First-principles data

C16H13FO3S in P-1 was studied in r²SCAN+rVV10, where its volume per atom equals 9.7 Å3/atom. Within r²SCAN+rVV10, Rb2NaTlCl6 in P21/c is found to have a closest Tl–Cl contact distance of 2.59 angstrom, a closest Na–Cl contact distance of 2.73 angstrom and a closest Rb–Cl contact distance of 3.27 angstrom.